First-principles data

We ran hybrid DFT (HSE06) on orthorhombic TlIn2GaTe4 (I222, no. 23) and found that its minimum direct CB1–CB2 splitting near the CBM (HSE06, up to 5 eV) is 0.81 eV.
When FeSi-type OsSi (P213, no. 198) is calculated with hybrid DFT (HSE06), the minimum direct CB1–CB2 splitting near the CBM (HSE06, up to 5 eV) is 0.15 eV.
We ran hybrid DFT (HSE06) on hexagonal KZnP (P63/mmc, no. 194) and found that its minimum direct CB1–CB2 splitting near the CBM (HSE06, up to 5 eV) is 0.84 eV.
When AgCd2InSe4 (I-42m) is calculated with hybrid DFT (HSE06), the minimum direct CB1–CB2 splitting near the CBM (HSE06, up to 5 eV) is 2.37 eV.
When tetragonal AgZn2InTe4 (I-4, no. 82) (carriers: electrons) is calculated with hybrid DFT (HSE06), the minimum direct CB1–CB2 splitting near the CBM (HSE06, up to 5 eV) is 1.47 eV.
We ran hybrid DFT (HSE06) on orthorhombic TlSrCl3 (Pnma, no. 62) (carriers: electrons) and found that its minimum direct CB1–CB2 splitting near the CBM (HSE06, up to 5 eV) is 0.00 eV.
When monoclinic Ca3Ge2As4 (P21/c, no. 14) is calculated with hybrid DFT (HSE06), the minimum direct CB1–CB2 splitting near the CBM (HSE06, up to 5 eV) is 0.00 eV.
When BiCuO2 (P21/m) is calculated with hybrid DFT (HSE06), the minimum direct CB1–CB2 splitting near the CBM (HSE06, up to 5 eV) is 1.44 eV and the HSE06 electron effective mass averaged in the layer plane is 0.61 m_e.
When orthorhombic BaIn2Te4 (Cccm, no. 66) is calculated with hybrid DFT (HSE06), the minimum direct CB1–CB2 splitting near the CBM (HSE06, up to 5 eV) is 0.80 eV.
We ran hybrid DFT (HSE06) on orthorhombic K2CuVS4 (Fddd, no. 70) and found that its minimum direct CB1–CB2 splitting near the CBM (HSE06, up to 5 eV) is 0.00 eV and its HSE06 mean effective mass m* of the heavier charge carrier is 3.14 m_e.
When monoclinic Ba2GeAs2 (P21/c, no. 14) is calculated with hybrid DFT (HSE06), the minimum direct CB1–CB2 splitting near the CBM (HSE06, up to 5 eV) is 0.13 eV.
We ran hybrid DFT (HSE06) on rhombohedral KZn4P3 (R-3m, no. 166) and found that its minimum direct CB1–CB2 splitting near the CBM (HSE06, up to 5 eV) is 0.73 eV.
When PbAl2S4 (I422) is calculated with hybrid DFT (HSE06), the minimum direct CB1–CB2 splitting near the CBM (HSE06, up to 5 eV) is 0.63 eV.
We ran hybrid DFT (HSE06) on trigonal SrGaGeH (P3m1, no. 156) and found that its minimum direct CB1–CB2 splitting near the CBM (HSE06, up to 5 eV) is 1.03 eV.
We ran hybrid DFT (HSE06) on tetragonal CdZnGe2P4 (I-4, no. 82) (carriers: electrons) and found that its minimum direct CB1–CB2 splitting near the CBM (HSE06, up to 5 eV) is 0.22 eV.